DFT results

## β-RbNdMo2O8
r2SCAN with HSE06 band edges results
remark: only lower bounds
Fermi-level limit for hole doping measured upward from the top of the valence band: 1.88 eV

## silver gallium aluminum sulfide Ag2GaAlS4 (I-4, #82)
r2SCAN with HSE06 band edges results
Fermi-level limit for hole doping measured upward from the top of the valence band: -0.09 eV
n-type pinning energy below the conduction band minimum: 0.88 eV

## Cu(C4H4N2)(SCN) (P21)
r2SCAN+rVV10 with HSE06 band edges results
Fermi-level limit for hole doping measured upward from the top of the valence band: -0.04 eV
n-type pinning energy below the conduction band minimum: 1.29 eV

## silver gallium aluminum oxide Ag2GaAlO4 (P-3m1, #164)
r2SCAN with HSE06 band edges results
Fermi-level limit for hole doping measured upward from the top of the valence band: -0.44 eV
n-type pinning energy below the conduction band minimum: 0.14 eV